According to r2SCAN+rVV10, Ba1 Si4 Sr1 in P-3m1, #164 has a formation energy of -0.45 eV per atom. According to r2SCAN+D3(BJ), NbWSe3Te in P3m1 (+1% uniaxial strain along [1-100]) has a lattice constant a of 3.462 Å, a lattice constant c of 13.11 Å, a density of 7.875 g/cm³, a mean distance to the nearest neighbour of 2.597 Å, a shortest distance from W to its first shell of neighbours of 2.545 Å and a longest distance from W to its first shell of neighbours of 2.724 Å. At the PET-OMat-S (machine-learned potential) level, SnGe3Si2N8 in Pm (-0.5% biaxial strain in the (001) plane) shows a volume of 12.5 Å³ per atom. At the PBE level, Al8 As1 P7 in R3m, #160 (under biaxial strain of +0.75% in the (0001) plane) shows an electron effective mass of 0.34 electron masses.